When Y3PdNiCuAl3 in P-6 is calculated with DFT-HSE06, the calculated band gap is 0.00 eV.
We ran DFT-r2SCAN on GaAl4As5 in I-4m2 and found that its volume is 22.8 Å³ per atom.
When alpha-Ti in P6_3/mmc ((10-10) in-plane biaxial strain of +2.4%) is calculated with DFT-r2SCAN (remark: without LO-TO splitting), the top optical phonon is 148 cm⁻¹.
When RuNiAgAl2 in I4mm (+2.25% biaxial (001) strain at constant perpendicular cell length) is calculated with DFT-r2SCAN, the mean distance to the nearest neighbour is 2.577 Å, the shortest distance from Ru to its first shell of neighbours is 2.541 Å and the longest distance from Ru to its first shell of neighbours is 3.120 Å.